G0W0@ωB97X-D3(BJ)//ωB97X-D3(BJ) run on gaseous Ta(NtBu), name: (tert-butylimido)tantalum (remark: not checked against measurements) finished: binding energy of occupied level 13 (counted from the highest, with levels of like energy grouped) = 22.7 eV, binding energy of occupied level 14 (counted from the highest, with levels of like energy grouped) = 26.6 eV
G0W0@ωB97X-D3(BJ)//ωB97X-D3(BJ) run on gaseous PdF(acac), name: (acetylacetonato)fluoropalladium (remark: not checked against measurements) finished: binding energy of occupied level 13 (counted from the highest, with levels of like energy grouped) = 14.8 eV, binding energy of occupied level 14 (counted from the highest, with levels of like energy grouped) = 14.8 eV, binding energy of occupied level 15 (counted from the highest, with levels of like energy grouped) = 15.2 eV, binding energy of occupied level 16 (counted from the highest, with levels of like energy grouped) = 15.5 eV, binding energy of occupied level 17 (counted from the highest, with levels of like energy grouped) = 15.8 eV, binding energy of occupied level 18 (counted from the highest, with levels of like energy grouped) = 16.8 eV
G0W0@ωB97X-D3(BJ)//ωB97X-D3(BJ) run on gaseous TaCl4(OEt), name: tetrachloro(ethoxo)tantalum (remark: not checked against measurements) finished: binding energy of occupied level 13 (counted from the highest, with levels of like energy grouped) = 14.4 eV, binding energy of occupied level 14 (counted from the highest, with levels of like energy grouped) = 14.5 eV, binding energy of occupied level 15 (counted from the highest, with levels of like energy grouped) = 15.8 eV, binding energy of occupied level 16 (counted from the highest, with levels of like energy grouped) = 17.2 eV, binding energy of occupied level 17 (counted from the highest, with levels of like energy grouped) = 17.4 eV, binding energy of occupied level 18 (counted from the highest, with levels of like energy grouped) = 21.4 eV
G0W0@ωB97X-D3(BJ)//ωB97X-D3(BJ) run on gaseous ScH(NMe2)2, name: bis(dimethylamido)hydridoscandium (remark: not checked against measurements) finished: binding energy of occupied level 13 (counted from the highest, with levels of like energy grouped) = 22.7 eV, binding energy of occupied level 14 (counted from the highest, with levels of like energy grouped) = 27.0 eV, binding energy of occupied level 15 (counted from the highest, with levels of like energy grouped) = 37.9 eV
G0W0@ωB97X-D3(BJ)//ωB97X-D3(BJ) run on gaseous TaF4(NHMe), name: tetrafluoro(methylamido)tantalum (remark: not checked against measurements) finished: binding energy of occupied level 13 (counted from the highest, with levels of like energy grouped) = 22.6 eV, binding energy of occupied level 14 (counted from the highest, with levels of like energy grouped) = 28.0 eV, binding energy of occupied level 15 (counted from the highest, with levels of like energy grouped) = 36.0 eV, binding energy of occupied level 16 (counted from the highest, with levels of like energy grouped) = 36.7 eV
G0W0@ωB97X-D3(BJ)//ωB97X-D3(BJ) run on gaseous Ti(NMe2)(OH), name: (dimethylamido)(hydroxo)titanium (remark: not checked against measurements) finished: binding energy of occupied level 13 (counted from the highest, with levels of like energy grouped) = 22.9 eV, binding energy of occupied level 14 (counted from the highest, with levels of like energy grouped) = 27.1 eV, binding energy of occupied level 15 (counted from the highest, with levels of like energy grouped) = 29.3 eV
G0W0@ωB97X-D3(BJ)//ωB97X-D3(BJ) run on gaseous OsF4, name: osmium tetrafluoride (remark: not checked against measurements; a ground state's spin is unsure) finished: binding energy of occupied level 13 (counted from the highest, with levels of like energy grouped) = 17.6 eV, binding energy of occupied level 14 (counted from the highest, with levels of like energy grouped) = 17.9 eV, binding energy of occupied level 15 (counted from the highest, with levels of like energy grouped) = 18.4 eV, binding energy of occupied level 16 (counted from the highest, with levels of like energy grouped) = 18.5 eV, binding energy of occupied level 17 (counted from the highest, with levels of like energy grouped) = 18.9 eV, binding energy of occupied level 18 (counted from the highest, with levels of like energy grouped) = 36.6 eV
G0W0@ωB97X-D3(BJ)//ωB97X-D3(BJ) run on gaseous HfCl4(OH2), name: aquatetrachlorohafnium (remark: not checked against measurements) finished: binding energy of occupied level 13 (counted from the highest, with levels of like energy grouped) = 34.7 eV